Calculated properties

HSE06 with spin-orbit coupling run on CuIn2AsS2 (space group I-4m2, No. 119) finished: calculated energy gap = 0.66 eV